An O atom (bonded to 1 In and 2 Zn; 2.71 Å from the defect) at an O vacancy holding one H (charge -1; as H on metal; the missing O was bonded to 3 In and 1 Ga; nearest metals In at 2.0 Å, Ga at 2.1 Å, In at 2.2 Å, In at 2.2 Å and Zn at 3.3 Å) in amorphous 3:1:2 indium-gallium-zinc oxide was studied in r²SCAN (remark: not checked against measurements; a learned potential made the glass; it may ionize in a larger cell; metals trap two of the electrons, and in HSE06 such forms are almost never as stable as charge +1; without the cell's charged background, about 0.2 eV higher per unit of positive charge; with the core hole its sign may differ), where its initial-state O 1s binding-energy shift (relative to its element's mean in the defect-free film) equals -0.32 eV and its initial-state O 1s binding-energy shift (relative to the same atom without the defect) equals 0.00 eV.
A N-vacancy complex (N(Ge)–V(Ge)) in diamond-cubic germanium in No. 227 (lowest-energy structure taken separately for each charge) was studied in HSE06, where its lowest principal value of the elastic dipole (positive if it expands the crystal) (charge 0) equals -29.2 eV, its middle principal value of the elastic dipole (positive if it expands the crystal) (charge 0) equals -17.9 eV and its highest principal value of the elastic dipole (positive if it expands the crystal) (charge 0) equals 0.8 eV.
the aqueous cleavage of the Si-Si bond of SiH2(NH2)-SiH3 (a cluster model of silicon-rich nitride) by F⁻ (3 further explicit waters, etchant at 1 mol/L, associative path) was studied in ωB97M-V/C-PCM//B3LYP-D4 (remark: this method missed its lab check), where its Gibbs energy of the third intermediate relative to the separated reactants (adduct, 25 °C) equals 16.3 kJ/mol, its Gibbs energy of the fourth transition state relative to the separated reactants (Si-Si breaks, 25 °C) equals 35.1 kJ/mol, its Gibbs energy of the fourth intermediate relative to the separated reactants (with the bond broken and a new group on the center, 25 °C) equals -6.7 kJ/mol, its Gibbs energy of the fifth transition state relative to the separated reactants (H transfer, 25 °C) equals 5.9 kJ/mol and its Gibbs energy of the product complex relative to the separated reactants (25 °C) equals -79.6 kJ/mol.
Within PBEsol on HSE06 geometries, a C–vacancy defect pair (C(O)–V(O)) in hafnium oxide in No. 29 (charge +1, spin 1/2, on the O site with 4 Hf at a mean 2.18 Å and the O site with 4 Hf at a mean 2.18 Å, about C1 symmetry, nucleus: Hf with 6 O at 2.06 to 2.34 Å and 1 C at 2.44 Å, 2.44 Å from the atom with the most spin) (remark: this charge is never the stable one; the electron may be partly the host's own) is found to have a net spin on the atom (in its Voronoi cell) of 0.036 electrons.
Within r²SCAN+rVV10//rev-vdW-DF2, MoOCl3 on Cl/Mo(110) at an Cl precoverage of 8.0 atoms/nm² (cell cross-section 1.12 nm^2) (remark: the same calculation in rev-vdW-DF2 missed its lab check on clean surfaces; the layer rearranges into a higher form than its reference, and a lower one may exist) is found to have an adsorption energy (negative if bound) of -1.04 eV.
A B substitutional on La in rhombohedral lanthanum aluminate in No. 167 was studied in r²SCAN with HSE06 band edges, where its lowest stable charge equals -2 e.
Within ωB97M-V//r²SCAN+rVV10, the reaction O-Cr(C5H5)* + H2O → O-Cr(OH)* + CpH (co-reactant's ligand exchange; following O-H* + CrCp2 → O-Cr(C5H5)* + CpH; the grafted Cr is bonded to one O and one OH of the surface) on α-cristobalite SiO2(101) surface with a single-silanol density of 4.9 nm⁻² (periodic surface cell, 1.63 nm²) (remark: r2SCAN+rVV10 missed its lab check on barriers; a lower path may exist) is found to have an activation barrier (from the adsorbed state) of 1.26 eV, a transition-state energy (relative to the separated reactants) of 0.45 eV, a reverse barrier (from the adsorbed products) of 0.90 eV and an overall barrier (largest rise from any state to a later one, desorption included) of 1.54 eV.
the tetragonal (P42/nmc) phase of HfO2 doped with La on 6.25% of cation sites, with 1.56% of the O sites vacant for charge compensation (in-plane lattice fixed to the polar phase's (111) plane at -3% biaxial strain, most stable orientation of this phase, one Hf30La2O63 special quasirandom structure) was studied in HSE06 on r²SCAN+rVV10 geometries (remark: not checked against measurements; the tetragonal cell is distorted, and is tetragonal only on average), where its highest filled level relative to the polar Pca21 film's (aligned at the anions) equals -0.03 eV and its lowest empty level relative to the polar Pca21 film's (aligned at the anions) equals 0.65 eV.